First-principles data

compound	system	method	remark	result
gas-phase reaction ZnHCl → ZnCl + H	-	CCSD(T)//PBE0-D3(BJ)	-	bond dissociation enthalpy at 298 K 342.8 kJ/mol
Be-doped rock-salt MgO (4 Be replacing Mg in 16 formula units)	one quasi-random cell, (001) film at -2% biaxial strain, space group P1, pseudocubic axes a ≤ b, single domain at 0 K and fixed strain	r²SCAN+rVV10 with PBEsol's Born charges and ε∞	this method missed its lab check; r2SCAN+rVV10 misses the rise in permittivity seen in real (Be,Mg)O films	mean static permittivity 9.80; static permittivity normal to the film 11.8; static permittivity along a 8.45; static permittivity along b 9.08; static permittivity along c 11.9